DFT results

SnS-type SnGeSeTe monolayer in which Ge and Te sit on the upper side and Sn and Se on the lower side, homogeneous switching at fixed cell / r2SCAN+rVV10 (remark: not checked against measurements) / switching barrier Eb: 85.46 meV per 4-atom cell